DFT results

formula; system; theory; remark; result
inward diffusion of B at the Mo/Si-terminated tetragonal MoSi2(110) surface; 1.9 B atoms/nm², from its most stable site on the surface to that up to 2.15 Å deep; rev-vdW-DF2; "not checked against measurements; the highest saddle may be that of a move along the surface; the saddle leads to a state with a displaced host atom"; "overall barrier (without zero-point energy) 0.21 eV; zero-point correction to the barrier -0.02 eV; rate prefactor (300 °C) 7.5e+12 s⁻¹"
F-terminated m-HfO₂(1̄11) (18.3 F nm⁻²); ligand transfer F* + Ga(CH3)3 → CH3* + GaF(CH3)2, which hands CH3 to a top Hf atom (originally bonded to 5 F and 3 O), surface area of 1.31 nm² per cell; RPBE//r²SCAN+rVV10; "r2SCAN+rVV10 missed its lab check on barriers; a lower path may exist; a more strongly bound state lies off this path; the starting site has a lower form; the surface is metastable, as it has a lower form"; overall barrier (largest rise from any state to a later one, desorption included) 1.15 eV